Compound  Space group  Case  Theory  Remark  Formation energy [eV]
MnSnIn$_{4}$S$_{8}$  R3m, No. 160  neutral In vacancy (6-fold site), 28-atom supercell, referenced to the pure elements  PET-OMat-S (machine-learned potential)  not the ground state  1.82
CsRbAgSb  P21/m  neutral Ag interstitial, 32-atom cell, from the pure elements  PBEsol+D3  doubtful: it includes the strain energy of another functional's geometry  1.86
NaBa$_{3}$Ta$_{2}$O$_{9}$  P$\bar{3}$m1, No. 164  neutral Ba vacancy (site 1 of 2), 30-atom supercell, referenced to the pure elements  PET-OMat-S (machine-learned potential)  -  7.68
GeSiC  P1, No. 1  neutral antisite Si on the C sublattice (site 4 of 4), 48-atom supercell, referenced to the pure elements  DFT (PBEsol)  -  -0.69
Sc$_{3}$ZrO  Cm, No. 8  neutral Zr vacancy (12-fold site), 30-atom supercell, referenced to the pure elements  DFT-LDA  doubtful: it includes the strain energy of another functional's geometry  2.23
Ba$_{2}$CuSn$_{3}$  Fmmm, No. 69  neutral Cu vacancy, 24-atom supercell, referenced to the pure elements  r2SCAN meta-GGA  -  0.47
MgInAl  I4mm, No. 107  neutral antisite Mg on the Al sublattice, 27-atom supercell, referenced to the pure elements  HSE06 hybrid DFT  doubtful: it includes the strain energy of another functional's geometry  -0.26
Ti$_{2}$Pt$_{9}$Zn  P4/mmm, No. 123  neutral Pt vacancy (site 2 of 4), 24-atom supercell, referenced to the pure elements  DFT (PBEsol)  -  2.20
Sn$_{3}$Si$_{13}$  Cm, No. 8  neutral Si vacancy (site 6 of 13), 48-atom supercell, Si-rich conditions  PET-MAD-S 1.6 (machine-learned potential)  -  1.33
CsKNiC4N4  C2/c  neutral N vacancy (site 1 of 2), 44-atom cell, from the pure elements  r2SCAN meta-GGA  -  3.34
Ti$_{5}$Ru$_{6}$Al  Immm, No. 71  neutral Ru vacancy (next to 1 Al and 7 Ti), 24-atom supercell, referenced to the pure elements  MACE-MPA-0 (machine-learned potential)  -  2.86
BaFeS$_{2}$O$_{8}$  P$\bar{3}$, No. 147  neutral Fe self-interstitial, 36-atom supercell, referenced to the pure elements  DFT (PBEsol)  -  3.07
FeCoSn$_{4}$  I422, No. 97  neutral Sn vacancy, 24-atom supercell, referenced to the pure elements  HSE06 hybrid DFT  doubtful: it includes the strain energy of another functional's geometry  0.52
Sr$_{2}$CoPtN  P4/mmm, No. 123  neutral Sr vacancy, 30-atom supercell, referenced to the pure elements  MACE-MPA-0 (machine-learned potential)  -  2.82
ZrGe$_{2}$Si$_{3}$N$_{8}$  Imm2, No. 44  neutral antisite Zr on the Ge sublattice, 28-atom supercell, referenced to the pure elements  optPBE-vdW  doubtful: it includes the strain energy of another functional's geometry  -2.11
Hf$_{4}$SiN$_{3}$  P6$_{3}$/mmc, No. 194  neutral C at an interstitial site, 48-atom supercell, referenced to the pure elements  r²SCAN+SOC  -  0.01